First-principles data

When orthorhombic CaMgSn (space group Pnma, no. 62) is calculated with r2SCAN (remark: without LO-TO splitting), the highest Γ-point phonon frequency is 251 cm^-1.
We ran LDA on Li2CaOSe (space group P4/mmm) (remark: without LO-TO splitting) and found that its highest Γ-point phonon frequency is 432 cm^-1.
We ran PET-OMat-S+D3(BJ) (machine-learned potential) on trigonal SrGaAs (space group P3m1, no. 156) (remark: without LO-TO splitting) and found that its highest Γ-point phonon frequency is 202 cm^-1.
We ran PET-OMat-S (machine-learned potential) on tetragonal TaPt (space group P4/nmm, no. 129) (+3% (100) biaxial strain) (remark: without LO-TO splitting) and found that its highest Γ-point phonon frequency is 179 cm^-1.
When monoclinic RbLiMg3O4 (space group Cm, no. 8) is calculated with HSE06 (remark: without LO-TO splitting), the highest Γ-point phonon frequency is 634 cm^-1.
When monoclinic SrCu2Ga (space group C2/m, no. 12) is calculated with HSE06 (remark: without LO-TO splitting), the highest Γ-point phonon frequency is 211 cm^-1.
We ran PBEsol+D3(BJ) on hexagonal TiSe (titanium(II) selenide) (space group P6_3/mmc, no. 194) (uniaxially strained by +1% along [0001]) (remark: without LO-TO splitting) and found that its highest Γ-point phonon frequency is 288 cm^-1.
We ran PBEsol on hexagonal Sc4SnC2Sb (space group P-6m2, no. 187) (remark: without LO-TO splitting) and found that its highest Γ-point phonon frequency is 553 cm^-1.